First-principles data

SevenNet-l3i5 (machine-learned potential) gives Fe4CoAl5 (P4/mmm) a V/N of 11.8 Å^3/atom.

r²SCAN predicts that MnPd$_{2}$PtNi$_{4}$ (P4/mmm, no. 123) has a V/N of 12.8 Å^3/atom.

PET-OMAD-S (machine-learned potential) gives Zr$_{3}$AlTe (Cmcm, no. 63) a V/N of 23.7 Å^3/atom.

r²SCAN gives Au$_{2}$CuAgIn$_{4}$Te$_{8}$ (Amm2, no. 38) (+1% biaxial strain in the (001) plane) a V/N of 32.9 Å^3/atom.

r2SCAN+rVV10 predicts that ordered Sn$_{0.375}$Ge$_{0.625}$Se (Cm, no. 8) (Cm order with 75% unlike pairs) has a V/N of 25.0 Å^3/atom.

r²SCAN predicts that Pd$_{2}$Pb (P6$_{3}$/mmc, no. 194) (-2% biaxial strain in the (0001) plane) has a V/N of 17.6 Å^3/atom.

rVV10 gives C$_{4}$H$_{24}$Cl$_{2}$N$_{8}$NiO$_{8}$S$_{4}$ (P-1, no. 2) a V/N of 9.8 Å^3/atom.

r2SCAN+D3(BJ) gives VPt2Se6 (P-3m1) a V/N of 20.9 Å^3/atom.